Computed values

[r2SCAN+D3(BJ)-ATM] SnPtS2Se2 (P2/m, No. 10) (remark: doubtful: it relaxed to a cell whose proportions differ from the given one's by over 8%): direction-averaged hole mass mh (harmonic mean) = 0.579 m_0
[CHGNet 0.3.0 (machine-learned potential)] NaFeHf2O6 (Amm2, No. 38) (remark: not the ground state; without LO-TO splitting): maximum zone-center phonon frequency (no LO-TO splitting) = 831 cm⁻¹
[AM05] LiNa5S6 (Amm2): theoretical band gap Eg = 0.68 eV
[DFT (PBEsol)] MgCaZnO3 (P3m1, No. 156): polycrystalline shear modulus in the Voigt-Reuss-Hill approximation = 20.46 GPa, modulus of elasticity (Hill average) = 57.66 GPa, elastic modulus C11 = 157.8 GPa, elastic modulus C12 = 80.62 GPa, elastic modulus C13 = 68.78 GPa
[DFT (PBEsol)] Mg14SnSb (Amm2, No. 38), (001) biaxial strain, ε = -0.8%: DOS within ~0.4 eV of EF = 0.422 states/eV per atom, direction-averaged in-plane stress σip (positive for tension) = -0.733 GPa
[DFT-LDA] VPtNi (Imm2): DOS within ~0.2 eV of EF = 0.767 states/eV per atom, average vF = 3.728 10⁵ m/s
[PBE+SOC] indium monosulfide (InS), two-dimensional crystal, +1.5% in-plane uniaxial strain perpendicular to the shortest lattice vector (remark: doubtful): direction-averaged hole mass mh (harmonic mean) = 3.125 m_0
[DFT-LDA] rock-salt GaAs (Fm-3m): DOS within ~0.2 eV of EF = 0.532 states/eV per atom, average vF = 9.976 10⁵ m/s, total energy per atom referenced to the wurtzite (B4) structure = 263.4 meV/atom
[r2SCAN meta-GGA] Cd2SO (P4/mmm), -1% biaxial strain in the (110) plane: lattice parameter a = 3.649 angstrom, lattice constant c = 4.984 angstrom, density = 6.829 g/cm³, mean nearest-neighbour distance = 2.492 angstrom, shortest O–neighbor distance in the first coordination shell = 2.492 angstrom, longest O–X distance (X = first-shell neighbor) = 2.605 angstrom
[DFT (PBEsol)] ordered Ge0.5Si0.5O2 (P321, No. 150), uniaxially strained by +1% along [0001]: strain energy per atom = 0.884 meV/atom, stress along the uniaxial loading direction (positive for tension) = 1.740 GPa
[MACE-MPA-0+D3(BJ) (machine-learned potential)] SbAsP2 (P1, No. 1), under +6.75% shear between [010] and [100]: strain energy per atom = 15.78 meV/atom, shearing stress (τ) = 3.444 GPa
[DFT (PBE)] ScGaO3 (I4/mcm, No. 140) (remark: doubtful): direction-averaged hole mass mh (harmonic mean) = 2.034 m_0
[DFT (PBEsol)] Hf3ScTi4Si8 (Pm, No. 6): theoretical band gap Eg = 0.00 eV
[DFT (PBEsol)] LaYSc2O6 (Cm, No. 8), uniaxially strained by +2.25% along [100]: theoretical band gap Eg = 3.36 eV
[HSE06@PBE] ordered Sn0.1Si0.4Ge0.5 (I-4, No. 82): theoretical band gap Eg = 1.06 eV
[PET-OMAD-S+D3(BJ) (machine-learned potential)] ordered InTe0.5Se0.5 (P6_3mc, No. 186): average volume per atom = 30.2 Å³ per atom